First-principles data

We ran PBEsol on intermetallic Au3Ag2In in P-6m2 (remark: without LO-TO splitting) and found that its highest zone-center phonon frequency is 165 cm⁻¹.
We ran r2SCAN on the neutral Ge self-interstitial in Ca6GeO8 in Fm-3m (30-atom cell) and found that its largest shift of a host atom is 0.655 Å.
We ran PET-OMAD-S (machine-learned potential) on intermetallic Nb2W2Mo in Fmm2 (remark: without LO-TO splitting) and found that its highest zone-center phonon frequency is 223 cm⁻¹.
When a substitutional Se impurity at the O site (site 1 of 3) in uranic oxide in P212121 (1 in 24) is calculated with r2SCAN (remark: doubtful: it includes the strain energy of another functional's geometry), the substitution energy is 4.38 eV.
When a (1 0 0) slab of TiAl3-type TaNi3 (5.4 Å film) is calculated with vdW-DF2 (remark: doubtful: it includes the strain energy of another functional's geometry), the surface energy is 2.15 J/m².
We ran r²SCAN+rVV10 on strontium lead selenide (Sr4PbSe5) in I4/m and found that its volume is 30.1 Å³ per atom.
When radium platinum bromide (RaPtBr6) in R-3m is calculated with PBEsol, the formation energy is -1.14 eV per atom.
We ran PBEsol+DMFT on the (100) surface of Ta2WTiC4 in I-4m2 (4.4 Å film) and found that its largest lasting moment of a d shell in the paramagnet is 0.070 μB, its largest instantaneous moment of a d shell is 1.518 μB and its mass enhancement of the quasiparticles is 1.038.
We ran PBEsol on intermetallic CaRhZn in Pnma and found that its volume is 18.6 Å³ per atom.
We ran PBEsol on cubic perovskite BaMoO3 in Pm-3m and found that its lattice constant a is 4.016 Å. In the lab, it shows a = 4.04 Å (perovskite type).
We ran r²SCAN+D3(BJ) on Ba4SnGeBi4 in Cm (remark: doubtful: it includes the strain energy of another functional's geometry) and found that its formation energy is -0.82 eV per atom.
When a neutral Cr-on-Pd antisite defect (site 2 of 5) in chromium palladium telluride (CrPd14Te) in P4/mmm (32-atom cell) is calculated with PBEsol+DMFT, the largest lasting moment of a d shell in the paramagnet is 4.371 μB and the largest instantaneous moment of a d shell is 4.452 μB.
We ran PBEsol on a (1 0 1) slab of intermetallic Co2Fe in I4/mcm (8.6 Å film) and found that its density of states within about 0.2 eV of the Fermi level is 1.113 states/eV per atom, its spin polarisation near the Fermi level is -63.75 % and its largest spin moment on one atom is 2.843 μB.
We ran r2SCAN on a substitutional Ge impurity at the Al site (site 2 of 5) in intermetallic Ti2NbAl9 in C2/m (1 in 27) and found that its density of states within about 0.4 eV of the Fermi level is 0.311 states/eV per atom.
When a (0 0 1) slab of germanium ditelluride in C2/c (14.4 Å film) is calculated with r2SCAN, the electron affinity is 4.90 eV.
We ran PET-MAD-S 1.6+D3(BJ) (machine-learned potential) on In2Ga2S3Se3 in R3 and found that its bulk modulus is 74 GPa.